Within r2SCAN+rVV10, the reaction PH2* → PH* + H* (decomposition of an adsorbed fragment; the group's H moves to a surface C atom that is bonded to its site) at the two atoms of one dimer (C-PH2 and bare C) on otherwise H-covered diamond(001)-2×1 (1.01 nm² cell) is found to have a Bader charge on the reacting C atom in the transition state of -0.10 e, a Bader charge on the reacting P atom in the transition state of 0.99 e and a Bader charge on the reacting H atom in the transition state of -0.10 e.